Computed values

Q: What does HSE06 on r²SCAN geometries give for an In atom (neighbours O at 2.16, 2.16, 2.17, 2.22, 2.22 and 2.24 Å; nearest metal Ga at 3.05 Å; 5.52 Å from the defect) at an O vacancy holding one H (charge 0; as H on metal; the missing O was bonded to 2 In, 1 Ga and 1 Zn; nearest metals In at 1.6 Å, Ga at 2.3 Å, Zn at 2.3 Å, In at 2.4 Å and Ga at 3.4 Å) in amorphous InGaZnO4 (cooled at 3 K/ps) (remark: a learned potential made the glass; it may ionize in a larger cell; this form is never the stable one in HSE06)?
A: The site-projected s spin magnetisation (PAW sphere) is 0.003 electrons, the p-orbital spin population in the atom's PAW sphere is 0.000 electrons and the d-projected spin population within the atomic PAW sphere is 0.000 electrons.